C interstitial at SiO₂/4H-SiC interfaces on the two polar faces, 4.5 Å into the amorphous SiO2 from interface 2, the C face, (000-1), of 4H-SiC against SiO2, bonded to 1 O + 1 Si at charge +2, bonded to 1 O + 2 Si at charge -2; HISS (remark: one site in one model; one charge is only metastable; includes a wider rearrangement of the stack; its rebonding leaves an atom further out short of a bond; involves a charge that breaks a bond of the interface's own; not converged with the cell's size; the same calculation in HSE06 missed its lab check); defect level (-1/-2) above EV of 4H-SiC: 4.47 eV